Calculated properties

N2O (Pnma) by r²SCAN+rVV10 => heat of formation 0.1 eV per atom
Sc4Rh7Ge6 (Im-3m, No. 229) by r2SCAN => ρ 8.28 g/cm^3, E_hull (compound itself excluded from the hull) -62 meV/atom, cohesive energy (E_coh) 5.54 eV per atom, electronic density of states at the Fermi level N(EF) 0.44 per eV per atom [experimental value: density 8.269 g/cm³ (U4Re7Si6 type, 293 K)]